Calculated properties

We ran r2SCAN on orthorhombic calcium vanadium oxide Ca5V3O12 (#62) (remark: the magnetic order is undecided) and found that its magnetisation μ0M is 0.04 T, its magnitude of the spin polarisation P at the Fermi energy is 100 % and its energy advantage of parallel spin alignment over the best alternative arrangement is 0.0 meV per magnetic atom.

We ran r2SCAN on cubic intermetallic MnIr7 (#225) and found that its magnetisation μ0M is 0.00 T and its magnitude of the spin polarisation P at the Fermi energy is 0.00 %.